WC predicts that Ta substituting for Sc in 2H-ScCuO2 (P63/mmc) (1 in 8) (remark: doubtful: it includes the strain energy of another functional's geometry) has a substitution energy E_sub of 3.63 eV.
MS-PBEl predicts that magnesium substituting for indium (site 2 of 4) in In4Al4P3As5 (Cm, monoclinic) (1 in 8) (remark: doubtful: it includes the strain energy of another functional's geometry) has a substitution energy E_sub of -0.04 eV.
PET-MAD-S 1.6+D3(BJ) (machine-learned potential) predicts that Sn substituting for Hf in HfZr2S6 (R-3) (1 in 4) has a substitution energy E_sub of 4.20 eV.
MACE-MPA-0+D3(BJ) (machine-learned potential) gives strontium substituting for rubidium in RbNbOBr4 (C2, monoclinic) (1 in 4) a substitution energy E_sub of -2.00 eV.
r2SCAN meta-GGA gives nickel substituting for zinc (8-fold site) in Ca5Zn3 (Fmmm, orthorhombic) (1 in 12) (remark: doubtful) a substitution energy E_sub of 0.86 eV.
r2SCAN meta-GGA gives palladium substituting for nickel in Y2PtNiC (P4/mmm, tetragonal) (1 in 6) a substitution energy E_sub of 0.29 eV.
r²SCAN+rVV10 gives gallium substituting for boron in Sc2Rh4Cu2B (I4/mmm, tetragonal) (1 in 4) a substitution energy E_sub of 2.07 eV.
r2SCAN meta-GGA gives lanthanum substituting for yttrium (site 2 of 2) in CaY2ZrO6 (R3, rhombohedral) (1 in 8) a substitution energy E_sub of 0.47 eV.